Computed values

Compound & Symmetry & Case & Theory & Remark & Result \\
\hline
Mg$_{2}$Sb$_{3}$Sr$_{2}$ & P$\bar{1}$, no. 2 & neutral vacant Mg site (site 2 of 2), 28-atom cell, μ$_{i}$ = μ$_{i}$(pure element) & DFT (PBEsol) & - & defect formation enthalpy ΔH$_{f}$ 2.20 eV \\
BaPdNiGa & R3m & - & DFT (PBEsol) & - & electronic DOS in a window of about ±0.2 eV centered on the Fermi energy 0.501 states/eV per atom; Fermi velocity averaged over the Fermi surface 4.420 10⁵ m/s; VRH shear modulus G 23.08 GPa; VRH-averaged elastic modulus E 61.47 GPa; stiffness matrix element C11 119.6 GPa; stiffness matrix element C12 54.31 GPa \\
Ag$_{2}$BeS$_{4}$Sn & I$\bar{4}$2m, no. 121 & - & HISS & - & calculated electronic band gap 2.00 eV \\
Zr2PdPtGe2 & Pmc21 & - & WC & doubtful: it includes the strain energy of another functional's geometry & ΔH$_{f}$ -1.00 eV/atom \\
Co$_{3}$Fe$_{13}$ & P4/mmm, no. 123 & - & DFT (PBEsol) & - & atomic volume 11.0 Å3/atom \\
Mg$_{4}$RbSb$_{3}$ & R$\bar{3}$m, no. 166 & Bi substituting for Mg (4-fold site), substituted fraction x = 1/16 & HSE12 & - & calculated maximum bandgap in the neighbourhood of the Fermi energy 0.735 eV; calculated E$_{gap}$ (HOMO-LUMO) 0.000 eV; total spin moment per cell 1 μB; maximum local spin moment 0.224 μB \\
Hf$_{2}$S$_{2}$SeTe & - & 2D sheet & r2SCAN meta-GGA & - & m$_{h}$* (harmonic average over directions) 0.211 m_0; mixing energy relative to isostructural HfSTe and HfSSe sheets 1.777 meV/atom \\
InS$_{3}$Si & C2/m, no. 12 & 2D sheet, 1-layer-thick film & PBEsol+D3(BJ) & - & ionization energy 5.63 eV \\
Rh3Pd & I4/mmm & (100) surface, 3.8 Å film & r2SCAN meta-GGA & - & electronic DOS in a window of about ±0.2 eV centered on the Fermi energy 2.174 states/eV per atom \\
CoNi$_{8}$ & I4/mmm, no. 139 & Pt substituting for Ni (next to 1 Co and 11 Ni), substituted fraction x = 1/24 & DFT (PBEsol) & - & substitution energy E$_{sub}$ -0.13 eV \\
HfMo$_{3}$Si$_{8}$Ti$_{4}$ & Pmm2, no. 25 & C substituting for Si (site 2 of 4), substituted fraction x = 1/16 & HSE06 hybrid DFT & - & substitution energy E$_{sub}$ 1.43 eV \\
Mo$_{3}$S$_{2}$Se$_{4}$ & - & 2D sheet & r2SCAN meta-GGA & doubtful & ionization energy 5.53 eV \\